DFT results

vdW-DF-C09 predicts that the neutral O self-interstitial in HCrO2 [Cc, No. 9] (32 atoms per supercell) has a net spin magnetization integrated over the cell of 0.000 μB and a largest local magnetic moment (spin contribution) of 2.711 μB.